We ran r2SCAN on oxygen vacancy occupied by two hydrogen atoms in low-density amorphous InGaZnO$_4$ (5.24 g/cm³) (remark: a learned potential made the glass; not checked against measurements) and found that its standard deviation over vacancy sites of the energy change per H on trapping H from H$_2$ gas, charge 0 for the empty and 0 for the filled vacancy, Fermi level at the conduction band minimum (CBM) is 0.16 eV and its standard deviation over vacancy sites of the energy change per H on trapping H from H$_2$ gas, charge +2 for the empty and 0 for the filled vacancy, Fermi level at the conduction band minimum (CBM) is 0.26 eV.